DFT results

orthorhombic Ca2Si [Pnma], interstitial H, in the growth that favours it most / r2SCAN with HSE06 band edges / formation energy with Fermi level in mid gap: 0.84 eV
hcp Co, Va_Co-mediated Re_Co diffusion / r2SCAN meta-GGA (remark: In r2SCAN this host's supercell distorts by itself, as its close-packed layers shift by about 0.02 Å into pairs, which gains about 0.3 eV) / migration barrier (in all three dimensions): 0.81 eV / top of the highest hop in which the guest moves: 0.71 eV / activation energy of diffusion: 2.65 eV
monoclinic GeSb4S7 [#11], Va_S defect, 2e site, x = 0.54, y = 0.25, z = 0.32, in the growth limit that most favours the defect / r2SCAN+rVV10 with HSE06 band edges (remark: further charges may be stable) / formation energy with Fermi level in mid gap: 1.03 eV
triclinic yttrium silver gallium sulfide (YAg2GaS4) [#1], Mg_Y defect, 1a (0.38, 0.59, 0.97) / r2SCAN with HSE06 band edges / transition level above valence band (0/-1): 0.50 eV / transition level below conduction band (0/-1): 1.25 eV